TiSe2O5 (space group C2/c) by r²SCAN+U+rVV10 -> electron density of states mass 4.7 m_e, effective density of conduction states at 300 K 2.5e+20 per cm³, distance to the next conduction band 0.43 eV, hole mass 1.6 m_e, hole density of states mass 2.5 m_e, effective density of valence states at 300 K 9.6e+19 per cm³
Cs<sub>2</sub>Bi<sub>2</sub>ZnS<sub>5</sub> (space group No. 62) by r²SCAN+rVV10 -> electron density of states mass 1.5 m_e, effective density of conduction states at 300 K 4.4e+19 per cm³, distance to the next conduction band 0.00 eV, hole mass 2.1 m_e, hole density of states mass 4.7 m_e, effective density of valence states at 300 K 2.6e+20 per cm³
PbIn<sub>2</sub>Cl<sub>4</sub> (space group No. 55) by r²SCAN+rVV10 -> electron density of states mass 1.5 m_e, effective density of conduction states at 300 K 4.6e+19 per cm³, distance to the next conduction band 0.00 eV, hole mass 0.50 m_e, hole density of states mass 0.50 m_e, effective density of valence states at 300 K 9e+18 per cm³
Na3As (space group Fm-3m) by r2SCAN -> electron density of states mass 0.097 m_e, effective density of conduction states at 300 K 7.6e+17 per cm³, distance to the next conduction band 4.18 eV, hole mass 1.1 m_e, hole density of states mass 5.0 m_e, effective density of valence states at 300 K 2.8e+20 per cm³
UK2Br2Cl4 (space group C2/m, monoclinic) by r²SCAN+U -> electron density of states mass 16 m_e, effective density of conduction states at 300 K 1.6e+21 per cm³, distance to the next conduction band of its spin 0.37 eV, distance to the conduction bottom of the other spin 0.99 eV, hole mass 23 m_e, hole density of states mass 7.4 m_e
AsPSe<sub>3</sub> (space group No. 46) by r²SCAN+rVV10 -> electron density of states mass 2.4 m_e, effective density of conduction states at 300 K 9.4e+19 per cm³, distance to the next conduction band 0.28 eV, hole mass 1.5 m_e, hole density of states mass 4.2 m_e, effective density of valence states at 300 K 2.1e+20 per cm³
Th<sub>2</sub>H<sub>2</sub>SeS<sub>2</sub> (space group No. 166) by r²SCAN+rVV10 -> electron density of states mass 0.86 m_e, effective density of conduction states at 300 K 2e+19 per cm³, distance to the next conduction band 0.09 eV, hole mass 1.8 m_e, hole density of states mass 8.8 m_e, effective density of valence states at 300 K 6.5e+20 per cm³
LaAgW<sub>2</sub>O<sub>8</sub> (space group No. 12) by r2SCAN -> electron density of states mass 3.3 m_e, effective density of conduction states at 300 K 1.5e+20 per cm³, distance to the next conduction band 0.31 eV, hole mass 4.2 m_e, hole density of states mass 8.1 m_e, effective density of valence states at 300 K 5.8e+20 per cm³
RbMg<sub>2</sub>Cd<sub>2</sub>Sb<sub>3</sub> (space group No. 47) by r²SCAN+rVV10 -> electron density of states mass 0.16 m_e, effective density of conduction states at 300 K 1.6e+18 per cm³, distance to the next conduction band 0.72 eV, hole mass 0.52 m_e, hole density of states mass 1.1 m_e, effective density of valence states at 300 K 2.8e+19 per cm³
C13H14N6O2 (space group P-1) by r²SCAN+rVV10 -> electron density of states mass 4.7 m_e, effective density of conduction states at 300 K 2.5e+20 per cm³, distance to the next conduction band 0.08 eV, hole mass 11 m_e, hole density of states mass 8.6 m_e, effective density of valence states at 300 K 6.4e+20 per cm³
CsAmW<sub>2</sub>O<sub>8</sub> (space group No. 15) by r2SCAN -> electron density of states mass 11 m_e, effective density of conduction states at 300 K 9.5e+20 per cm³, distance to the next conduction band of its spin 0.00 eV, distance to the conduction bottom of the other spin 1.65 eV, hole density of states mass 12 m_e, effective density of valence states at 300 K 1e+21 per cm³
LiNbO3-type MgSnO<sub>3</sub> by r2SCAN -> electron density of states mass 0.33 m_e, effective density of conduction states at 300 K 4.7e+18 per cm³, distance to the next conduction band 3.85 eV, hole mass 3.0 m_e, hole density of states mass 9.3 m_e, effective density of valence states at 300 K 7.2e+20 per cm³
CsAgFeF<sub>6</sub> (space group No. 62) by r²SCAN+U -> electron density of states mass 12 m_e, effective density of conduction states at 300 K 1e+21 per cm³, distance to the next conduction band of its spin 0.00 eV, hole mass 45 m_e, hole density of states mass 16 m_e, effective density of valence states at 300 K 1.6e+21 per cm³
Li<sub>2</sub>SrPaF<sub>8</sub> (space group No. 82) by r2SCAN -> electron density of states mass 28 m_e, effective density of conduction states at 300 K 3.6e+21 per cm³, distance to the next conduction band of its spin 0.11 eV, distance to the conduction bottom of the other spin 0.65 eV, hole density of states mass 32 m_e, effective density of valence states at 300 K 4.5e+21 per cm³
Ba3PbSn2O9 (space group P-3m1) by r2SCAN -> electron density of states mass 0.13 m_e, effective density of conduction states at 300 K 1.1e+18 per cm³, distance to the next conduction band 4.72 eV, hole mass 2.1 m_e, hole density of states mass 6.6 m_e, effective density of valence states at 300 K 4.3e+20 per cm³
Na3LaCe2Se6 (space group C2/m) by r²SCAN+rVV10 -> electron density of states mass 7.4 m_e, effective density of conduction states at 300 K 5e+20 per cm³, distance to the next conduction band of its spin 0.00 eV, hole density of states mass 33 m_e, effective density of valence states at 300 K 4.8e+21 per cm³, distance to the next valence band of its spin 1.52 eV
C<sub>17</sub>H<sub>12</sub>O<sub>3</sub>S (space group No. 4) by r²SCAN+rVV10 -> electron density of states mass 8.4 m_e, effective density of conduction states at 300 K 6.1e+20 per cm³, distance to the next conduction band 0.00 eV, hole mass 17 m_e, hole density of states mass 10 m_e, effective density of valence states at 300 K 8.1e+20 per cm³
C<sub>14</sub>H<sub>14</sub>Cl<sub>2</sub>Sn (space group No. 15) by r²SCAN+rVV10 -> electron density of states mass 2.7 m_e, effective density of conduction states at 300 K 1.1e+20 per cm³, distance to the next conduction band 0.07 eV, hole mass 1.4 m_e, hole density of states mass 3.6 m_e, effective density of valence states at 300 K 1.7e+20 per cm³
AgAlS<sub>2</sub> (space group No. 160) by r2SCAN -> electron density of states mass 0.26 m_e, effective density of conduction states at 300 K 3.4e+18 per cm³, distance to the next conduction band 1.65 eV, hole mass 0.72 m_e, hole density of states mass 3.3 m_e, effective density of valence states at 300 K 1.5e+20 per cm³
KGe(CO<sub>3</sub>)(PO<sub>4</sub>) (space group No. 4) by r2SCAN -> electron density of states mass 0.77 m_e, effective density of conduction states at 300 K 1.7e+19 per cm³, distance to the next conduction band 0.84 eV, hole density of states mass 35 m_e, effective density of valence states at 300 K 5.2e+21 per cm³, distance to the next valence band 0.00 eV
MnPO<sub>4</sub> (space group No. 15) by r²SCAN+U -> electron density of states mass 1.5 m_e, effective density of conduction states at 300 K 4.8e+19 per cm³, distance to the next conduction band of its spin 0.73 eV, distance to the conduction bottom of the other spin 1.90 eV, hole mass 2.8 m_e, hole density of states mass 2.7 m_e
Tl<sub>2</sub>Cu<sub>2</sub>TiTe<sub>4</sub> (space group No. 21) by r²SCAN+rVV10 -> electron density of states mass 1.2 m_e, effective density of conduction states at 300 K 3.3e+19 per cm³, distance to the next conduction band 0.31 eV, hole mass 0.87 m_e, hole density of states mass 0.94 m_e, effective density of valence states at 300 K 2.3e+19 per cm³
Np<sub>2</sub>NCl<sub>3</sub> (space group No. 12) by r2SCAN -> electron density of states mass 3.3 m_e, effective density of conduction states at 300 K 1.5e+20 per cm³, distance to the next conduction band of its spin 0.30 eV, hole density of states mass 16 m_e, effective density of valence states at 300 K 1.5e+21 per cm³, distance to the next valence band of its spin 0.20 eV
RbPmF<sub>4</sub> (space group No. 62) by r2SCAN -> electron density of states mass 0.62 m_e, effective density of conduction states at 300 K 1.2e+19 per cm³, distance to the next conduction band 0.07 eV, hole mass 17 m_e, hole density of states mass 20 m_e, effective density of valence states at 300 K 2.2e+21 per cm³
SrYb<sub>4</sub>Si<sub>5</sub>O<sub>17</sub> (space group No. 11) by r2SCAN -> electron density of states mass 26 m_e, effective density of conduction states at 300 K 3.3e+21 per cm³, distance to the next conduction band of its spin 0.00 eV, hole mass 20 m_e, hole density of states mass 12 m_e, effective density of valence states at 300 K 1e+21 per cm³
Rb<sub>2</sub>Eu(CO<sub>3</sub>)<sub>2</sub> (space group No. 166) by r2SCAN -> electron density of states mass 0.45 m_e, effective density of conduction states at 300 K 7.5e+18 per cm³, distance to the next conduction band of its spin 0.65 eV, distance to the conduction bottom of the other spin 0.22 eV, hole density of states mass 37 m_e, effective density of valence states at 300 K 5.7e+21 per cm³
UTl2I4F2 (space group C2/m, monoclinic) by r²SCAN+U -> electron density of states mass 19 m_e, effective density of conduction states at 300 K 2e+21 per cm³, distance to the next conduction band of its spin 0.00 eV, distance to the conduction bottom of the other spin 0.53 eV, hole mass 2.6 m_e, hole density of states mass 1.4 m_e
PbS<sub>2</sub> (space group No. 58) by r²SCAN+rVV10 -> electron density of states mass 1.0 m_e, effective density of conduction states at 300 K 2.5e+19 per cm³, distance to the next conduction band 0.00 eV, hole mass 0.53 m_e, hole density of states mass 0.92 m_e, effective density of valence states at 300 K 2.2e+19 per cm³
Ce<sub>4</sub>N<sub>2</sub>Se<sub>3</sub> (space group No. 62) by r2SCAN -> electron density of states mass 1.9 m_e, effective density of conduction states at 300 K 6.7e+19 per cm³, distance to the next conduction band of its spin 0.00 eV, distance to the conduction bottom of the other spin 0.21 eV, hole density of states mass 18 m_e, effective density of valence states at 300 K 2e+21 per cm³
LaCrReO<sub>6</sub> (space group No. 163) by r²SCAN+U -> electron density of states mass 2.2 m_e, effective density of conduction states at 300 K 8e+19 per cm³, distance to the next conduction band of its spin 0.10 eV, hole mass 14 m_e, hole density of states mass 11 m_e, effective density of valence states at 300 K 8.9e+20 per cm³
LiInThBr<sub>6</sub> (space group No. 163) by r²SCAN+rVV10 -> electron density of states mass 31 m_e, effective density of conduction states at 300 K 4.4e+21 per cm³, distance to the next conduction band 0.00 eV, hole mass 0.79 m_e, hole density of states mass 0.76 m_e, effective density of valence states at 300 K 1.7e+19 per cm³
C14H8Cu2N6O (space group C2/c) by r²SCAN+rVV10 -> electron density of states mass 2.9 m_e, effective density of conduction states at 300 K 1.3e+20 per cm³, distance to the next conduction band 0.28 eV, hole mass 4.0 m_e, hole density of states mass 8.8 m_e, effective density of valence states at 300 K 6.5e+20 per cm³